Computed values

* WS2 (space group P63/mmc), +2.4% biaxial strain in the (0001) plane: PBE+D3(BJ) cell parameter a 3.229 Å, lattice parameter c 12.03 Å, ρ 7.581 g cm⁻³, average nearest-neighbor distance 2.424 Å, shortest W–X distance (X in the first shell) 2.424 Å, largest W–ligand distance in the first coordination shell 2.424 Å; vs lab value: unstrained WS2 (tungstenite, P63/mmc): a = 3.18 Å, density 7.7325 g/cm³ (X-ray)